{"compound": "Se for Si in the film (site 4, with 2 Ti and 3 Si as neighbours) at a contact of amorphous Ti0.50Si0.50 on Si, sample 18", "method": "r2SCAN (our DFT code, unrelaxed)", "segregation energy relative to the bulk [eV]": -1.60, "n-SBH change [eV]": -0.316}
{"compound": "sample 21 of the a-Ti0.50(Si,Ge)0.50/Si0.5Ge0.5 contact stack with Se in place of Ge in the film (site 1, coordination shell of 3 Ti, 1 Ge and 3 Si)", "method": "r2SCAN (VASP, relaxed)", "segregation energy relative to the bulk [eV]": -2.16, "n-SBH change [eV]": 0.0873, "ΔV on dopant incorporation [Å^3]": 8.57}